DFT results

Crystal  Space group  Functional  Mean atomic volume [Å³/atom]
Mg₂₃OsMo₈O₄₈ (magnesium osmium molybdenum oxide)  P1  HSE06  10.4